{"compound": "Nb2Ni2GeSi", "space_group": "Pmc21", "system": "(010) surface, 7.1 Å film", "method": "r2SCAN+rVV10", "E_vac − EF [eV]": 4.29}
{"compound": "SrRuRhP2", "space_group": "I-4m2", "system": "(100) surface, 5.9 Å film", "method": "GGA-PBEsol", "E_vac − EF [eV]": 4.13}
{"compound": "HfZr3N2", "space_group": "Amm2", "system": "(010) surface, 15.2 Å film", "method": "r2SCAN+SOC", "E_vac − EF [eV]": 3.31}
{"compound": "trigonal Cu5Ni(11-20) slab", "space_group": "P-3m1", "system": "7.5 Å thick film", "method": "r2SCAN+rVV10", "E_vac − EF [eV]": 4.49}
{"compound": "hexagonal BiMg5(10-10) slab", "space_group": "P-62m", "system": "14.4 Å thick film", "method": "GGA-PBEsol", "E_vac − EF [eV]": 3.52}
{"compound": "YbAu3", "space_group": "Pmmn", "system": "(001) surface, 5.2 Å film", "method": "HSE", "remark": "doubtful: the cells may differ in a second way, such as a distortion that only some of them made, so their differences needn't come from the stated change", "E_vac − EF [eV]": 4.42}
{"compound": "SnMoSe4", "space_group": "Cm", "system": "sheet, 1 layer", "method": "HSE", "E_vac − EF [eV]": 5.65}
{"compound": "tetragonal Al2CuNiLa(100) slab", "space_group": "P4/nmm", "system": "6.3 Å thick film", "method": "rMS-RPBEl", "E_vac − EF [eV]": 3.42}
{"compound": "Ni2PdCo2", "system": "(10-11) thin film, film thickness ~9 Å, plane indexed on the ordered lattice, Ru replacing the outermost Pd atoms", "method": "AM05", "E_vac − EF [eV]": 4.38}
{"compound": "Cu2VS4", "space_group": "P-42m", "system": "sheet, 1 layer", "method": "r²SCAN", "E_vac − EF [eV]": 6.16}
{"compound": "Zr2GaN", "space_group": "R3m", "system": "(11-20) surface, 6.4 Å film", "method": "HSE", "E_vac − EF [eV]": 3.04}
{"compound": "tetragonal Ir4LaB4(001) slab", "space_group": "P42/n", "system": "5.9 Å thick film", "method": "rev-vdW-DF2", "E_vac − EF [eV]": 4.57}